Calculations on Ag_Ir in the outermost atomic layer of Ir(111) with BEEF-vdW on rescaled rev-vdW-DF2 geometries (remark: the same calculation in rev-vdW-DF2 missed its lab check on pure metals) yield a formation energy of substitutional Ag on the Ir site (referenced to the elemental solids) of 0.19 eV and a ΔE$_{seg}$ (this site minus the equivalent site at 4.4 Å depth) of -1.45 eV.
Calculations on ScRh3 (space group Pm-3m) with HSE06 (remark: not checked against measurements) yield a total Fermi surface area, summed over both spins of 39.1 Å⁻², a Fermi velocity averaged over the Fermi surface of 6.71 ×10⁵ m/s and a DOS at E$_{F}$ of 0.658 states/(eV atom).
With r2SCAN on r2SCAN+rVV10 geometries, we obtain for a free-standing (001)-cut membrane of rutile-structured GeO$_{2}$ (P42/mnm) comprising 10 cationic layers (nothing adsorbed on either face) (remark: not checked against measurements) a specific surface energy (mean of both faces) of 2.3 J m⁻², an energy with the rutile-structured bulk (P42/mnm) taken as zero of 557.5 meV per cation and a magnitude of the vacuum-level step across the film of 0.01 eV.
With binary-encounter-Bethe (BEB) theory on Hartree-Fock orbitals with an ωB97M-V threshold, we obtain for gaseous AlCl3(NMe3) (name: trichloro(trimethylamine)aluminium) (remark: not checked against measurements) a peak electron-impact total ionization cross section (TICS) of 21.2 Å² and an electron energy at the ionization cross section maximum of 74 eV.